At the r2SCAN level, the PdSi/Si(111) contact, with B segregated at the interface shows an interface energy per unit area of 1.20 J/m².

At the r2SCAN level, VB on AlGaN2(10-10) shows an interface energy per unit area of 2.36 J/m².

At the r2SCAN level, the Au5Sn/Ge(110) contact shows an interface energy per unit area of 0.38 J/m².

At the r2SCAN level, the Re/diamond(001) contact shows an interface energy per unit area of 4.26 J/m².

At the r2SCAN level, the Na/Ge(110) contact shows an interface energy per unit area of 0.05 J/m².

At the r2SCAN level, VSn2 on AlAs(110) shows an interface energy per unit area of 0.98 J/m².

At the r2SCAN level, the Yb3Si5/InAlAs2(001) contact shows an interface energy per unit area of 0.20 J/m².

At the r2SCAN level, V5Si3 on AlGaAs2(110) shows an interface energy per unit area of 1.54 J/m².

At the r2SCAN level, the RhO2/AlGaN2(000-1) contact shows an interface energy per unit area of -2.92 J/m².

According to r2SCAN, Pt2Ge on β-Ga2O3(100) has an interface energy per unit area of 1.61 J/m².

According to r2SCAN, the RhGa/ZnO(000-1) contact has an interface energy per unit area of 1.51 J/m².

According to r2SCAN, the TiCu/AlP(001) contact has an interface energy per unit area of -0.07 J/m².

At the r2SCAN level, the RhAs/SiGe(001) contact shows an interface energy per unit area of 0.11 J/m².

At the r2SCAN level, the Ta/InAlP2(001) contact shows an interface energy per unit area of 0.16 J/m².

According to r2SCAN, the WSi2/Si(110) contact, with Ca segregated at the interface has an interface energy per unit area of 1.46 J/m².

At the r2SCAN level, the Ag/Si(111) contact shows an interface energy per unit area of 0.68 J/m².

According to r2SCAN, the WSi2/Si(111) contact, with In segregated at the interface has an interface energy per unit area of 1.66 J/m².

According to r2SCAN, the HfSi2/CdZnTe2(001) contact has an interface energy per unit area of 0.63 J/m².

According to r2SCAN, the HfC/CdSe(0001) contact has an interface energy per unit area of -0.41 J/m².

At the r2SCAN level, the PdSi/In2AsP(001) contact shows an interface energy per unit area of 0.67 J/m².

At the r2SCAN level, Ti3AlC2 on diamond(111) shows an interface energy per unit area of -0.01 J/m².

According to r2SCAN, the ScIr/Si(110) contact has an interface energy per unit area of 0.52 J/m².

According to r2SCAN, the Rh2Si/AlP(110) contact has an interface energy per unit area of 0.69 J/m².

At the r2SCAN level, RhO2 on 3C-SiC(110) shows an interface energy per unit area of -7.26 J/m².